Ge3Si2C in Cm, +4.5% shear, axes [001] and [010] | PET-OMAD-S (machine-learned potential) | shear stress: 1.831 GPa